Pa-3 PtP2(110) on I-42d CuInSe2(110) / r2SCAN+rVV10 / work of separation: 1.45 J/m² / shortest distance across: 2.27 Å / interface dipole: 0.200 eV
tetragonal Cs<sub>2</sub>HgO<sub>2</sub> (001) on top of monoclinic HgCdO<sub>2</sub> (11-1) / r2SCAN+rVV10 / work of separation: 0.311 J/m² / shortest distance across: 3.15 Å / interface dipole: -1.78 eV
P42/mbc PdSe(110) on I-42d AgAlSe2(101) / r2SCAN+rVV10 / work of separation: 0.203 J/m² / shortest distance across: 2.43 Å / interface dipole: 0.0179 eV
Pnma SrHfO3(010) on P4/nmm ThOS(001) / r2SCAN+rVV10 / work of separation: 0.978 J/m² / shortest distance across: 2.67 Å / interface dipole: -0.0947 eV